Compound  Symmetry  System  Method  Remark  Result
aqueous-phase reaction between HF and Se(GeH₃)(GeH₂OH) forming SeH(GeH₃) and GeH₂F(OH)  -  1 M in pure H2O, no dissociation, no explicit solvent waters  PBE0-D3(BJ)/SMD//B3LYP-D4  checked against only a few measurements; the continuum hydrates HF too weakly  Gibbs free energy of reaction at 25 °C -4.0 kJ/mol
the reaction HCHO* → HCO* + H* on Ru(0001) precovered with 2.5 acac per nm²  -  1.59 nm² cell, acac: acetylacetonate  rev-vdW-DF2  not checked against measurements; an adsorbed state may be short-lived  ΔE_rxn (species adsorbed separately) -0.45 eV
hydroxylated monoclinic HfO2(-111), with 2.3 terminal OH and 2.3 bridging OH per nm²  -  reaction O-Zr(C5H5)(NMe2)2* + H2O → O-Zr(C5H5)(NMe2)(OH)* + HNMe2 (co-reactant's ligand exchange; following O-H* + ZrCp(NMe2)3 → O-Zr(C5H5)(NMe2)2* + HNMe2; the grafted Zr is bonded to two O of the surface), 1.31 nm² cell  RPBE//r2SCAN+rVV10  not checked against measurements; includes a rearrangement after desorption  desorption energy of the gaseous product -2.16 eV
reaction Ta((CH3)3CN)* → Ta* + (CH3)3CN* on Al-terminated Al3Ta(110) precovered with 17.2 Al per nm²  -  A = 1.4 nm²  rev-vdW-DF2  this method missed its lab check on clean surfaces' barriers; the surface itself rearranges; the layer rearranges into a higher form than its reference, and a lower one may exist; an adsorbed state may be short-lived; the barrier may be far too high, as the path may not begin at the reactant's lowest pose; a lower path, on which other bonds change too, may exist; only an estimate, as no saddle converged  ETS − EIS, with the adsorbed reactant as initial state 2.54 eV
alpha-GaN  -  Co at the Ga position, charge +1, spin 5/2, about C3v symmetry, nucleus: Co with 4 N at 1.90 to 1.91 Å, part of the defect and with the most spin  DD-PBE0 on HSE06 geometries  transition-metal guests' couplings missed their lab check; the orbital term is left out, and may be large  A_iso(⁵⁹Co) -129 MHz; b(⁵⁹Co) (defined by A∥ = a + 2b) 0.81 MHz
Cl-terminated Si₀.₅Ge₀.₅(100)-(2×1) (one Cl per dimer atom) after adsorption of 6.5 O atoms/nm²  -  cell area 1.23 nm²  r2SCAN+rVV10  a rebuilt layer, which a real surface needn't reach; one random arrangement of the alloy  back bonds broken per computational cell 21
bilayer of H-MoSTe (S-Mo-Te from the bottom) sliding from AbA BcB to AbA CaC stacking  -  stacking listed bottom to top, anions in uppercase  LDA  not checked against measurements  in-plane lattice parameter a constrained to the monolayer value 3.292 Å
beta-Si₃N₄  P6₃/m  Tc at the Si position, charge -2, spin 1/2, about C1 symmetry, nucleus: Si with 4 N at 1.65 to 1.76 Å, 3.03 Å from the atom with the most spin  HSE06  the isotropic part lacks core polarization  ²⁹Si HFC Axx (principal value of smallest magnitude) -32.7 MHz; ²⁹Si principal hyperfine coupling constant (intermediate in magnitude) -33.3 MHz; largest-magnitude principal value of the ²⁹Si hyperfine tensor -37.0 MHz
Re diffusion along the coincidence interface of Ru(0001) with Ti-terminated TiN(111)  -  lattices matched 16:13 by surface cells, in-plane rotation 13.9°, TiN lattice strained to fit by 0.3% and 0.3%  RPBE  the same calculation in r2SCAN missed its lab check; an idealized interface  energy of Re in the substitutional position above its ground-state configuration there 0.00 eV; energy of the Re–vacancy pair on the Ru lattice sites above the Re ground-state configuration there 1.60 eV
pristine α-Al₂O₃(0001)  -  reaction AlCl3(PEt3)2* + 3 H* (on O) → Al vacancy holding 3 H + AlCl3(PEt3)2(g) at a top Al atom (originally bonded to 3 O), cell area 1.37 nm²  HSE06-D3(BJ)//r2SCAN+rVV10  not checked against measurements; a state may be metastable; crowded by its periodic images  etch product desorption energy 3.34 eV
B substituting for Si at the Σ9 (221)[1-10] symmetric tilt grain boundary in diamond-cubic Si  -  substituting at Si site lying 1.2 Å from the boundary plane, total charge 0, one solute atom per 1.33 nm²  r2SCAN  not checked against measurements; its zero is rough, as the thin grains aren't like the bulk; a carrier is delocalized, so it depends on the cell's size  energy of the segregated solute minus that of the solute on a substitutional site in bulk Si -0.14 eV
amorphous InGaZnO4  -  Ga atom (with a share of the trapped electrons; neighbours O at 1.92, 1.93 and 1.97 Å; nearest metal Zn at 2.63 Å; 1.55 Å from the defect) at an O vacancy holding one H (charge -1; as H on metal; the missing O was bonded to 1 In, 2 Ga and 1 Zn; nearest metals Ga at 1.5 Å, Zn at 1.7 Å, In at 2.4 Å, Ga at 2.5 Å and Ga at 2.9 Å)  HSE06 on r2SCAN geometries  such values missed their lab check; a learned potential made the glass; it may ionize in a larger cell; metals trap two of the electrons, and in HSE06 such forms are almost never as stable as charge +1  ⁷¹Ga quadrupole coupling constant (C_Q) 22.5 MHz; electric field gradient asymmetry parameter 0.80